Computed values

ordered TaPtGa0.5Al0.5 [P-4m2] by HSE06 with spin-orbit coupling → HSE06 band-gap energy (SOC included) 1.23 eV, HSE06 spin splitting at the valence band maximum 394 meV, HSE06 spin-splitting energy ΔE at the CBM 4 meV, α_R (CBM, HSE06) 0.22 eV Å, uniaxial spin fraction at the CB edge (HSE06) 50 %, overall uniaxial spin fraction at the conduction band minimum in HSE06 50 %